transition-state theory on PBE0-D3(BJ) on r2SCAN+rVV10 geometries predicts that one Ar atom in amorphous Zr2Al2O7 network (remark: not checked against measurements; a learned potential made the glass; uncertain by an order of magnitude or more; a real film may be far more permeable; in some cells a lower path may be missing, or one of the path's saddles is unconfirmed, so the barrier may be too low) has a log10 permeability in mol/(m s Pa) at 25 °C (dilute-gas limit, median of 5 cells) of -106.3, a log10 permeability in mol/(m s Pa) at 200 °C (dilute-gas limit, median of 5 cells) of -72.4 and a log10 permeability in mol/(m s Pa) at 400 °C (dilute-gas limit, median of 5 cells) of -55.2. transition-state theory on r2SCAN+rVV10 predicts that one triplet O2 molecule in amorphous SnO2 (remark: not checked against measurements; a learned potential made the glass; the search can miss sites where the gas takes an electron or reacts; uncertain by an order of magnitude or more; a real film may be far more permeable; in some cells the gas is partly an ion, which semilocal DFT favours, or some of the gas's spin passes to the glass, or a lower path may be missing, or what the saddle joins is unconfirmed, or the barrier is only a lower bound for its path, or the top is approximate, as no saddle converged, or one of the path's saddles is unconfirmed, so the barrier may be too low) has a log10 permeability in mol/(m s Pa) at 25 °C (dilute-gas limit, median of 5 cells) of -78.9, a log10 permeability in mol/(m s Pa) at 200 °C (dilute-gas limit, median of 5 cells) of -55.7 and a log10 permeability in mol/(m s Pa) at 400 °C (dilute-gas limit, median of 5 cells) of -43.9. transition-state theory on r2SCAN+rVV10 predicts that one N2 molecule in amorphous Y2O3 network (at one cell's bottleneck, in a ring of 4 Y and 4 O atoms, centred 1.4 Å from the nearest atom of the undisturbed glass, closest contact N to O 2.30 Å) (remark: not checked against measurements; a learned potential made the glass; bonds of the glass change; one of the path's saddles is unconfirmed, so the barrier may be too low; a lower path may be missing; uncertain by an order of magnitude or more; a real film may be far more permeable) has a log10 of that cell's dilute-gas permeability in mol/(m s Pa) at 25 °C of -72.7, a log10 of that cell's dilute-gas permeability in mol/(m s Pa) at 200 °C of -51.7 and a log10 of that cell's dilute-gas permeability in mol/(m s Pa) at 400 °C of -40.9. transition-state theory on rev-vdW-DF2 on r2SCAN+rVV10 geometries gives one CO2 molecule in amorphous GeSe2 network (remark: not checked against measurements; a learned potential made the glass; may hold only below about 10^5 Pa; uncertain by an order of magnitude or more; a real film may be far more permeable; in some cells counted from a lower form of the glass, or the top is approximate, as no saddle converged) a log10 permeability in mol/(m s Pa) at 25 °C (dilute-gas limit, median of 5 cells) of -23.3. transition-state theory on r2SCAN+rVV10 predicts that one H2 molecule in amorphous Y2Si2O7 network (at one cell's bottleneck, in a ring of 2 Y, 3 Si and 5 O atoms, centred 1.72 Å from the nearest atom of the undisturbed glass, closest contact H to O 2.18 Å) (remark: not checked against measurements; a learned potential made the glass; uncertain by an order of magnitude or more; a real film may be far more permeable) has a log10 of that cell's dilute-gas permeability in mol/(m s Pa) at 25 °C of -34.4, a log10 of that cell's dilute-gas permeability in mol/(m s Pa) at 200 °C of -26.7, a log10 of that cell's dilute-gas permeability in mol/(m s Pa) at 400 °C of -22.8 and a log10 of that cell's dilute-gas permeability in mol/(m s Pa) at 900 °C of -18.7. transition-state theory on r2SCAN+rVV10 predicts that one Ne atom in amorphous MgSiO3 network (remark: not checked against measurements; a learned potential made the glass; uncertain by an order of magnitude or more; a real film may be far more permeable; in some cells counted from a lower form of the glass) has a log10 permeability in mol/(m s Pa) at 25 °C (dilute-gas limit, median of 5 cells) of -41.6, a log10 permeability in mol/(m s Pa) at 200 °C (dilute-gas limit, median of 5 cells) of -31.3, a log10 permeability in mol/(m s Pa) at 400 °C (dilute-gas limit, median of 5 cells) of -26.1 and a log10 permeability in mol/(m s Pa) at 900 °C (dilute-gas limit, median of 5 cells) of -20.8. transition-state theory on rev-vdW-DF2 on r2SCAN+rVV10 geometries gives one H2O molecule in BSG dielectric containing four boron atoms per 15 silicon atoms (represented by Si30B8O72) (remark: not checked against measurements; the glass is a bond-switching model; may hold only below about 10^5 Pa; uncertain by an order of magnitude or more; a real film may be far more permeable; in some cells what the saddle joins is unconfirmed, or the barrier is only a lower bound for its path, or a lower path may be missing) a log10 permeability in mol/(m s Pa) at 25 °C (dilute-gas limit, median of 5 cells) of -21.7. transition-state theory on r2SCAN+rVV10 gives one Cl2 molecule in amorphous GeS2 network (at one cell's bottleneck, in a ring of 9 Ge and 9 S atoms, centred 2.16 Å from the nearest atom of the undisturbed glass, closest contact Cl to S 3.08 Å) (remark: not checked against measurements; a learned potential made the glass; for the intact gas, which may also react with the glass; one of the path's saddles is unconfirmed, so the barrier may be too low; uncertain by an order of magnitude or more; a real film may be far more permeable) a log10 of that cell's dilute-gas permeability in mol/(m s Pa) at 200 °C of -18.2 and a log10 of that cell's dilute-gas permeability in mol/(m s Pa) at 400 °C of -17.3.